Simulation summary

When monoclinic Cs2O6IBr (Cm) (-2% (001) biaxial strain) is calculated with PBEsol, the maximum distance from O to its first-shell neighbors is 1.836 Å and the out-of-plane strain normal to (001) is 2.103 %.
When monoclinic InGaAl2O6 (Cm) (-1% (001) biaxial strain) is calculated with LDA, the maximum distance from O to its first-shell neighbors is 2.082 Å and the out-of-plane strain normal to (001) is 0.944 %.
We ran r2SCAN on polar orthorhombic ZrO2 (-2% (001) biaxial strain) and found that its maximum distance from O to its first-shell neighbors is 2.232 Å and its out-of-plane strain normal to (001) is 1.353 %.
We ran PBEsol on SrAl4O7 (C2/c) (-1.2% uniaxial strain along [100]) and found that its maximum distance from O to its first-shell neighbors is 1.815 Å and its mean transverse normal strain is 0.330 %.
When monoclinic Zr2TiGeO8 (Cm) (external pressure of 20 GPa) is calculated with r2SCAN, the maximum distance from O to its first-shell neighbors is 2.146 Å and the ΔV/V is -10.17 %.
When orthorhombic MgZnO2 (Pmn21) (under uniaxial strain of +1% in the [010] direction) is calculated with PBE, the maximum distance from O to its first-shell neighbors is 2.055 Å and the mean transverse normal strain is -0.359 %.
We ran r2SCAN on monoclinic NbVO5 (Cm) (-2.4% (001) biaxial strain) and found that its maximum distance from O to its first-shell neighbors is 2.163 Å and its out-of-plane strain normal to (001) is 3.380 %.
We ran PBEsol on monoclinic KCrO2 (C2/m) (-1% (100) biaxial strain) and found that its maximum distance from O to its first-shell neighbors is 2.021 Å and its out-of-plane strain normal to (100) is 0.855 %.
We ran PBEsol on orthorhombic MgZn2O3 (Imm2) and found that its maximum distance from O to its first-shell neighbors is 1.981 Å.
When monoclinic In2GeSiO7 (Cm) (-1.5% (001) biaxial strain) is calculated with r2SCAN, the maximum distance from O to its first-shell neighbors is 1.754 Å and the out-of-plane strain normal to (001) is 1.544 %.
When AuCu3O8 (Amm2) (at 4 GPa) is calculated with PBE+D3(BJ), the maximum distance from O to its first-shell neighbors is 2.040 Å and the ΔV/V is -6.880 %.
We ran PBE on orthorhombic TaNbO5 (Pmm2) and found that its maximum distance from O to its first-shell neighbors is 2.125 Å.